Simulation summary

* am-Ga2O3, Ga atom (bonded to 4 O; 3.65 Å from the defect) at an O vacancy with one H 2.1 Å away (charge -1; as H on metal; the missing O was bonded to 3 Ga; the metals nearest to the vacant site are Ga at 1.4 Å, Ga at 1.6 Å, Ga at 2.2 Å, Ga at 3.2 Å and Ga at 3.6 Å): r2SCAN meta-GGA (remark: not checked against measurements; a learned potential made the glass; metals trap two of the electrons; without the cell's charged background, about 0.2 eV higher per unit of positive charge; with the core hole its sign may differ) Ga 1s BE shift (initial state only) vs. mean Ga BE of the defect-free film 0.08 eV, Ga 1s binding energy shift in the initial-state approximation, relative to the same atom without the defect -0.08 eV
* rhombohedral perovskite lanthanum aluminate, (F_O–Sr_La) defect complex, lowest-energy configuration for each charge state: HSE06 hybrid DFT (remark: rough, as the host's stress is far from linear; depends on the cell's size; not checked against measurements) relaxation volume in charge state 0 0.8 Å³, slope of the defect formation energy versus biaxial strain in the (001) plane (tensile positive) for charge state 0 181 meV/%, strain derivative of the defect formation energy for uniaxial stress along [100] (tensile strain positive), charge state 0, minimum over defect orientations 38 meV/%, strain sensitivity of the defect formation energy under [100] uniaxial tensile stress, signed maximum over orientations (q = 0) 43 meV/%
* In-Zn-O in the amorphous phase (In:Zn at. ratio 5:1), In atom (bonded to 5 O; 3.96 Å from the defect) at an O vacancy (charge 0; the missing O was bonded to 3 In and 1 Zn; nearest metals In at 2.1 Å, Zn at 2.1 Å, In at 2.1 Å, In at 2.4 Å and In at 3.8 Å): LAK on r2SCAN geometries (remark: such values missed their lab check, which had only other elements; a learned potential made the glass; it may ionize in a larger cell) quadrupole coupling constant C_Q of ¹¹⁵In -202 MHz
* 4H-SiC (P63mc), Mg on Si's site next to a vacancy of C, 4H polytype, charge 0, on the C site with 4 Si at 1.88 to 1.90 Å and the Si site with 4 C at 1.88 to 1.89 Å: r2SCAN meta-GGA (remark: such values missed their lab check) C 1s binding energy shift relative to defect-free bulk in the initial-state approximation (single atom 2.5 Å from the defect centre) -1.09 eV, average change in carbon 1s binding energy from its perfect-crystal value for 2 atoms 2.6 Å from the defect center (initial-state approximation) -1.15 eV, C 1s binding energy shift relative to defect-free bulk in the initial-state approximation (single atom 2.9 Å from the defect centre) 0.34 eV, average change in carbon 1s binding energy from its perfect-crystal value for 4 atoms 3.2 Å from the defect center (initial-state approximation) 0.35 eV, average change in carbon 1s binding energy from its perfect-crystal value for 2 atoms 3.6 Å from the defect center (initial-state approximation) 0.41 eV, average change in carbon 1s binding energy from its perfect-crystal value for 2 atoms 3.8 Å from the defect center (initial-state approximation) 0.39 eV
* a-In–Ga–Zn–O with cation ratio In:Ga:Zn = 1:4:1, O atom (bonded to 2 Ga and 1 Zn; 2.86 Å from the defect) at interstitial H (charge -1; as H on metal; nearest metals Ga at 1.6 Å, Zn at 1.8 Å, Ga at 2.8 Å, Ga at 2.9 Å and In at 3.1 Å): r2SCAN meta-GGA (remark: not checked against measurements; a learned potential made the glass; usually not the lowest form at this charge; includes a lasting rearrangement of the glass; without the cell's charged background, about 0.2 eV higher per unit of positive charge; with the core hole its sign may differ) O 1s BE shift (initial state only) vs. mean O BE of the defect-free film -0.14 eV, O 1s binding energy shift in the initial-state approximation, relative to the same atom without the defect -0.15 eV
* GaAs(110), with one OH on each top Ga and one H on each top As, band of the bend of OH bonded to Ga (mixed with the rock of CH3 bonded to Si; the lower in wavenumber of 2 such; 2 modes per cell) at the reacting site after the step O-H* + SiMe3(NMe2) → O-SiMe3* + HNMe2, 1.4 nm² cell: rev-vdW-DF2 (remark: the product may have lower forms) intensity-weighted average harmonic wavenumber 822 cm^-1
* H_i near the interfaces of the HfO2/SiO2/Si(001) stack, 2.8 Å into a-SiO2 from interface 3, where SiO2 meets HfO2 (second interface), +1 charge: 1 O neighbour(s), -1 charge: 1 Si neighbour(s): HSE06 hybrid DFT (remark: one site in one model; its depth differs with its charge; this method missed its lab check; includes rebonding) mass-weighted displacement ΔQ between charge states +1 and -1 7.5 amu^½ Å
* clean TiN(100) surface after uptake of 8.4 I atoms/nm², in-plane supercell area: 0.71 nm2: r2SCAN+rVV10 mean atoms-in-molecules (AIM) charge by Bader partitioning for added I with Ti coordination number 1 -0.27 e, mean I-Ti bond length for added I bonded to 1 Ti 2.895 Å